DFT results

With r²SCAN, we obtain for orthorhombic Ti-Sn compound Ti2Sn3 in Cmce a shear modulus μ of 52 GPa and a Young's modulus of 132 GPa.